We ran ωB97X-D3(BJ) on gaseous PCl2(NiPr2)⁻ (doublet, anion of: dichloro(diisopropylamino)phosphine) and found that its ZPE is 5.393 eV.

We ran ωB97X-D3(BJ) on gaseous Ru(CO)4(py) (name: tetracarbonyl(pyridine)ruthenium) and found that its ZPE is 3.410 eV.

When gaseous YCl3(NMe3)⁺ (doublet, in loosely held pieces, cation of: trichloro(trimethylamine)yttrium) is calculated with ωB97X-D3(BJ), the ZPE is 3.372 eV.

When gaseous ScEt2(NH2)⁻ (doublet, rearranged, anion of: amidodiethylscandium) is calculated with ωB97X-D3(BJ), the ZPE is 4.037 eV.

When gaseous LaCp2(SiH3)⁺ (doublet, rearranged, cation of: bis(cyclopentadienyl)(silyl)lanthanum) is calculated with ωB97X-D3(BJ), the ZPE is 5.250 eV.

We ran ωB97X-D3(BJ) on gaseous Te(OiPr)2⁻ (doublet, anion of: diisopropoxotellurium) and found that its ZPE is 5.283 eV.

We ran ωB97X-D3(BJ) on gaseous SeH(OSiMe3)⁺ (doublet, cation of: hydrido(trimethylsiloxo)selenium) and found that its ZPE is 3.374 eV.

We ran ωB97X-D3(BJ) on gaseous Cr(CO)5(NCMe) (name: (acetonitrile)pentacarbonylchromium) and found that its ZPE is 2.469 eV.

When gaseous NbF5(PMe3)⁻ (doublet, anion of: pentafluoro(trimethylphosphine)niobium) is calculated with ωB97X-D3(BJ), the ZPE is 3.384 eV.

When gaseous S(OiPr)2 (name: diisopropoxosulfur) is calculated with ωB97X-D3(BJ), the ZPE is 5.431 eV.

When gaseous AlCl2(hmds) (name: (bis(trimethylsilyl)amido)dichloroaluminium) is calculated with ωB97X-D3(BJ), the ZPE is 6.362 eV.

When gaseous Pd(OH)(dmap)⁺ (doublet, cation of: (1-dimethylamino-2-propoxo)(hydroxo)palladium) is calculated with ωB97X-D3(BJ) (remark: the ion is at best metastable), the ZPE is 5.150 eV.